Computed values

At the PBEsol level, monoclinic InGaB2As3Sb (space group Cm) shows a density of states within about 0.4 eV of the Fermi level of 0.120 states/eV per atom, a shear modulus (Hill average) of 47.08 GPa, a Young's modulus (Hill average) of 118.4 GPa, a highest zone-centre vibration of the computed cell of 600.3 cm⁻¹, an energy of mixing from In2B2As3Sb and Ga2B2As3Sb in the Cm structure of -3.824 meV/atom and a Poisson's ratio (Hill average) of 0.257. At the PBEsol level, TiTaGe (space group P4/nmm) shows a density of states within about 0.4 eV of the Fermi level of 0.610 states/eV per atom and a highest zone-centre vibration of the computed cell of 278.4 cm⁻¹. According to r²SCAN+D4, tetragonal Mg2ZnCdIn2 (space group P-4m2) has a density of states within about 0.4 eV of the Fermi level of 0.326 states/eV per atom. At the r2SCAN level, WC-type MoC shows a density of states within about 0.4 eV of the Fermi level of 0.214 states/eV per atom, a shear modulus (Hill average) of 252.5 GPa, a Young's modulus (Hill average) of 614.8 GPa, an elastic constant C11 of 645.4 GPa, an elastic constant C12 of 220.5 GPa and an elastic constant C13 of 163.2 GPa. At the r²SCAN+D3(BJ)+SOC level, TaNbCSe2 (space group C2/m) shows a density of states within about 0.4 eV of the Fermi level of 0.220 states/eV per atom. At the vdW-DF2 level, NiSi2 (space group Cmce) shows a density of states within about 0.4 eV of the Fermi level of 0.356 states/eV per atom. At the HISS level, monoclinic Pt2InF8 (space group C2/m) (biaxially strained by +3% in the (010) plane) shows a density of states within about 0.4 eV of the Fermi level of 0.171 states/eV per atom. At the HSE06 level, trigonal Nb5VC6 (space group P-3m1) shows a density of states within about 0.4 eV of the Fermi level of 0.321 states/eV per atom. At the PBEsol level, orthorhombic AgPS (space group Pnma) (biaxially strained by +2.4% in the (001) plane) shows a density of states within about 0.4 eV of the Fermi level of 0.094 states/eV per atom, an energy relative to the unstrained cell of 5.822 meV/atom and a mean in-plane stress, positive in tension of 1.857 GPa. At the r²SCAN+D3(BJ) level, trigonal Ti4S2Se5Te (space group P3m1) shows a density of states within about 0.4 eV of the Fermi level of 0.352 states/eV per atom. At the SG4 level, tetragonal BaInN (space group P4/nmm) shows a density of states within about 0.4 eV of the Fermi level of 0.241 states/eV per atom. At the HSE06 level, tetragonal RuCoNiAl3 (space group P4mm) shows a density of states within about 0.4 eV of the Fermi level of 0.216 states/eV per atom. According to PBEsol, monoclinic Zr2SnSe5Te (space group Cm) has a density of states within about 0.4 eV of the Fermi level of 0.222 states/eV per atom. According to PBEsol, orthorhombic MnInCd (space group Pmmm) (same cell size and shape as MnInAl) has a density of states within about 0.4 eV of the Fermi level of 0.724 states/eV per atom, a highest zone-centre vibration of the computed cell of 311.4 cm⁻¹ and a largest spin moment on one atom of 2.335 μB. According to PBEsol, cubic Cu3SbTe4 (space group P-43m) has a density of states within about 0.4 eV of the Fermi level of 0.453 states/eV per atom, a shear modulus (Hill average) of 16.81 GPa, a Young's modulus (Hill average) of 45.98 GPa, an elastic constant C11 of 74.22 GPa, an elastic constant C12 of 49.41 GPa and an elastic constant C44 of 20.62 GPa. According to vdW-DF2, Ba2Pd2SiGe5 (space group Amm2) has a density of states within about 0.4 eV of the Fermi level of 0.432 states/eV per atom and an energy of mixing from BaPdSi3 and BaPdGe3 in the I4mm structure of 3.931 meV/atom. According to HISS, tetragonal HfNbNi (space group P4/nmm) has a density of states within about 0.4 eV of the Fermi level of 0.602 states/eV per atom. According to AM05, A15-type V3Ge has a density of states within about 0.4 eV of the Fermi level of 1.278 states/eV per atom. At the HSE12s level, trigonal In5AlN3P3 (space group P3m1) shows a density of states within about 0.4 eV of the Fermi level of 0.038 states/eV per atom, a shear modulus (Hill average) of 43.66 GPa, a Young's modulus (Hill average) of 114.4 GPa, an elastic constant C11 of 158.0 GPa, an elastic constant C12 of 69.00 GPa and an elastic constant C13 of 63.89 GPa. At the EV93 level, orthorhombic BaCd2CuO4 (space group Amm2) shows a density of states within about 0.4 eV of the Fermi level of 0.270 states/eV per atom. According to HSE06, monoclinic Pt2SOTe2 (space group Cm) has a density of states within about 0.4 eV of the Fermi level of 0.181 states/eV per atom. At the LDA level, monoclinic HfV2PtS8 (space group C2/m) shows a density of states within about 0.4 eV of the Fermi level of 0.500 states/eV per atom, a spin polarisation near the Fermi level of 36.57 % and a largest spin moment on one atom of 0.876 μB. According to PBEsol, InHfIr2 (space group I4/mmm) has a density of states within about 0.4 eV of the Fermi level of 0.245 states/eV per atom and a highest zone-centre vibration of the computed cell of 188.3 cm⁻¹. At the LDA level, Co3Al (space group Pm-3m) shows a density of states within about 0.4 eV of the Fermi level of 1.435 states/eV per atom, a spin polarisation near the Fermi level of -79.32 % and a largest spin moment on one atom of 1.346 μB.